First-principles data

According to r2SCAN+rVV10, the reaction MoCl5 → MoCl4* + Cl* at a full inhibitor layer of butylphosphonic acid (bound by BuPO3H2 → PC4H10O3* + ½ H2; 5.7 per nm²) on clean Ru(0001) (slab cell with a surface area of 1.57 nm²) (remark: not checked against measurements; from a constrained structure, not a true saddle; the adsorbed precursor is ionized, so this holds only at about one per cell; the inhibitors move aside, over an unknown barrier; the reference layer relaxed to a lower form) has an activation barrier from the adsorbed state of 5.47 eV.
At the LAK on r2SCAN geometries level, an O atom (bonded to 2 In, 1 Ga and 1 Zn; 3.46 Å from the defect) at an O vacancy (charge +2; the missing O was bonded to 1 In and 2 Ga; nearest metals In at 2.2 Å, Ga at 2.7 Å, Ga at 2.8 Å, In at 3.3 Å and Ga at 3.5 Å) in non-crystalline In–Ga–Zn oxide with [In]:[Ga]:[Zn] = 1:4:1 (remark: such values missed their lab check; a learned potential made the glass) shows a ¹⁷O quadrupole coupling constant (C_Q) of -3.68 MHz.
At the harmonic transition-state theory on RPBE//rev-vdW-DF2 level, the MoSi$_{2}$(112) surface reaction SiF$_{4}$* → SiF$_{3}$* + F* (tetragonal structure, Si-terminated slab, 14.5 at./nm² of preadsorbed F) (lateral cell area: 1.24 nm²) (remark: the surface itself rearranges; the layer rearranges into a higher form than its reference, and a lower one may exist; an adsorbed state may be short-lived; the layer has a lower arrangement that the search missed; counts from the reactant's rearranged layer; the top may be too high, as its layer is in a higher form than the reactant's; may include a further rebuilding of the surface; only an estimate, as no saddle converged) shows a log10 k$_{b}$ (s⁻¹ per site, unit coverages) at 300 °C of -8.1.
At the binary-encounter-Bethe (BEB) theory on Hartree-Fock orbitals with an ωB97M-V threshold level, gaseous Si(nBu)Cl3 (name: butyltrichlorosilane) (remark: not checked against measurements) shows a 100 eV total electron ionisation (EI) cross-section of 20.9 Å², a 200 eV total electron ionisation (EI) cross-section of 16.4 Å², a 500 eV total electron ionisation (EI) cross-section of 9.51 Å² and a 1000 eV total electron ionisation (EI) cross-section of 5.72 Å².
According to HSE06 on r2SCAN geometries, a Zn atom (bonded to 4 O; 3.98 Å from the defect) at interstitial H (charge -1; as a hydroxyl; nearest metals Ga at 2.4 Å, Ga at 2.5 Å, Zn at 2.5 Å, Zn at 3.2 Å and In at 3.4 Å) in low-density non-crystalline InGaZnO$_{4}$ (mass density 4.75 g/cm³) (remark: such values missed their lab check; a learned potential made the glass; metals trap two of the electrons, and in HSE06 such forms are almost never as stable as charge +1; includes a lasting rearrangement of the glass) has a ⁶⁷Zn quadrupole coupling C_Q (eQV_zz/h) of 22.2 MHz.
According to r2SCAN+rVV10, Si-doped m-ZrO$_{2}$ (P21/c), 6.25 cat% Si (coherent with the (111) plane of the polar phase at +3% biaxial strain, in its own most stable orientation, one SQS supercell (Zr$_{30}$Si$_{2}$O$_{64}$)) has a Z*(Si), mean of 4.25 e, a Z*(Zr), mean of 5.29 e and a Z*(O), mean of -2.61 e.
According to DD-r2SCAN, C on O's site in monoclinic HfO2 (P21/c) (on the O site with 3 Hf neighbours at a mean 2.08 Å, net spin 1 μB at charge +1 and 0 μB at charge 0, in a metastable form at charge 0) (remark: it has rearranged away from the named sites; one charge is never the lowest (negative U); such values missed their lab check) has a vertical emission energy for radiative capture of an electron by the defect in charge state +1 of 1.23 eV and a vertical optical ionization energy, electron to the conduction band, initial charge state 0 of 4.14 eV.
According to LAK on r2SCAN geometries, Ge-substituted 4H-SiC (P63mc, dopant concentration 7.6×10²⁰ cm⁻³, 1.56% of C positions) (periodically repeated neutral dopants, k site coordinated by 4 Si, r2SCAN lattice constants of the pristine host, site symmetry 3m, no SOC) (remark: not checked against measurements; another form is close in energy, and other methods may prefer it) has a shift on doping of the fourth-lowest level into which the conduction band edge splits of 0.199 eV and a spectral weight of the fourth-lowest level into which the conduction band edge splits of 8 %.